We ran r²SCAN+rVV10 shifted to the HSE06 gap on C$_{22}$H$_{16}$N$_{2}$O$_{14}$ (P$\bar{1}$, no. 2) and found that its long-wavelength refractive index is 1.81, its ε$_{∞}$ is 3.29, its n at 589 nm is 1.88, its birefringence Δn at long wavelengths is 0.427, its refractive-index anisotropy at 589 nm is 0.501 and its V$_{d}$ is 15.
When Au$_{2}$CaF$_{8}$ (Pnnm, no. 58) is calculated with r²SCAN shifted to the HSE06 gap, the long-wavelength refractive index is 1.62, the ε$_{∞}$ is 2.62, the n at 589 nm is 1.64, the birefringence Δn at long wavelengths is 0.241, the refractive-index anisotropy at 589 nm is 0.261 and the V$_{d}$ is 42.
When Tl2Sn2S5 (C2/c) is calculated with r²SCAN+rVV10 shifted to the HSE06 gap, the long-wavelength refractive index is 2.69, the ε$_{∞}$ is 7.25, the n at 589 nm is 2.97, the birefringence Δn at long wavelengths is 0.188, the refractive-index anisotropy at 589 nm is 0.299 and the energy at which direct absorption first reaches 1 per micrometre is 2.45 eV.
When Nb$_{2}$OTe$_{4}$Cl$_{10}$ (P$\bar{1}$, no. 2) is calculated with r²SCAN+rVV10 shifted to the HSE06 gap, the long-wavelength refractive index is 2.60, the ε$_{∞}$ is 6.74, the n at 589 nm is 2.18, the birefringence Δn at long wavelengths is 0.634, the refractive-index anisotropy at 589 nm is 0.582 and the energy at which direct absorption first reaches 1 per micrometre is 1.62 eV.
When V$_{2}$EuSr$_{2}$O$_{8}$ (R$\bar{3}$m, no. 166) is calculated with r²SCAN shifted to the HSE06 gap, the long-wavelength refractive index is 2.15, the ε$_{∞}$ is 4.61, the n at 589 nm is 1.92, the birefringence Δn at long wavelengths is 0.127, the refractive-index anisotropy at 589 nm is 0.063 and the energy at which direct absorption first reaches 1 per micrometre is 1.65 eV.
We ran r²SCAN+rVV10 shifted to the HSE06 gap on C4H16B10 (C2/c) and found that its long-wavelength refractive index is 1.74, its ε$_{∞}$ is 3.03, its n at 589 nm is 1.76, its birefringence Δn at long wavelengths is 0.028, its refractive-index anisotropy at 589 nm is 0.031 and its V$_{d}$ is 48.
When Zr$_{2}$Ra$_{3}$S$_{7}$ (I4/mmm, no. 139) is calculated with r²SCAN+rVV10 shifted to the HSE06 gap, the long-wavelength refractive index is 2.61, the ε$_{∞}$ is 6.83, the n at 589 nm is 3.06, the birefringence Δn at long wavelengths is 0.028, the refractive-index anisotropy at 589 nm is 0.131 and the energy at which direct absorption first reaches 1 per micrometre is 1.65 eV.
When MgCuP$_{2}$O$_{7}$ (P2$_{1}$/c, no. 14) is calculated with r²SCAN shifted to the HSE06 gap, the long-wavelength refractive index is 1.67, the ε$_{∞}$ is 2.78, the n at 589 nm is 1.69, the birefringence Δn at long wavelengths is 0.100, the refractive-index anisotropy at 589 nm is 0.116 and the V$_{d}$ is 45.